Formula & Symmetry & Case & Functional & Result \\
\hline
SrZn2F6 & C2/m & +2.4% biaxial strain in the (001) plane & vdW-DF-cx & ΔE vs. the undeformed cell 4.501 meV atom⁻¹; avg. in-plane stress (+ = tension) 2.043 GPa \\
CMgN$_2$ & No. 166 & +1% [0001] uniaxial strain & PBEsol & ΔE vs. the undeformed cell 1.159 meV atom⁻¹; uniaxial stress (tension positive) 3.499 GPa \\
ordered MgSe$_{0.125}$S$_{0.125}$Te$_{0.75}$ & Pm & +1% uniaxial deformation along [010] & r2SCAN+D3(BJ) & ΔE vs. the undeformed cell 0.374 meV atom⁻¹; uniaxial stress (tension positive) 0.389 GPa \\
wurtzite AlP & P63mc & +0.8% biaxial strain in the (0001) plane & PBEsol & ΔE vs. the undeformed cell 1.508 meV atom⁻¹; avg. in-plane stress (+ = tension) 1.478 GPa \\